Calculated properties

According to HSE06, Zr₆WPt [I4/mmm, No. 139] has a calculated band gap of 0.00 eV.